Crystal; Space group; System; Theory; Result
molybdenum iron boride Mo2FeB2; P4/mbm, no. 127; biaxially strained by +2.4% in the (110) plane; mBEEF; "density of states within about 0.2 eV of the Fermi energy 0.473 states/eV per atom; spin polarization near the Fermi level 10.01 %; maximum atom-resolved spin moment 2.147 Bohr magnetons"
TiTe2; P63/mmc; -; r2SCAN+D3(BJ)+SOC; "density of states within about 0.2 eV of the Fermi energy 0.365 states/eV per atom; relative energy (octahedral 1T polymorph taken as zero) 113.1 meV/atom"